DFT results

With r2SCAN+rVV10+SOC, we obtain for KInS (space group P2₁/m) (remark: doubtful) an average electron effective mass of 0.44 m0.
With r²SCAN, we obtain for KAgSe (space group Cmcm) a computed energy band gap of 2.05 eV.